DFT results

Q: What does r2SCAN give for ordered Be-for-Ge substitution (1 per 16 Ge sites) in germanium (space group Fd-3m, cubic) (neutral Ge15Be cell of symmetry R3m, in tension along [111], other stresses relaxed)?
A: The d_min(Ge–Be) at peak stress (neighbor pairs of the unstrained lattice) is 2.35 Å, the maximum Ge–Be bond length at peak stress (bonds as defined in the unstrained crystal) is 2.71 Å, the shortest interatomic distance d(Ge–Ge) at the highest stress for pairs that were neighbours before straining is 2.49 Å and the largest separation of initially neighboring germanium atoms at the highest stress reached is 2.91 Å.